Calculated properties

Crystal	Space group	Method	Density [g/cm^3]	Cohesive energy per atom [eV per atom]	DOS at the Fermi level [per eV per atom]
PtBaGeH	P3m1	r2SCAN	8.00	4.13	0.459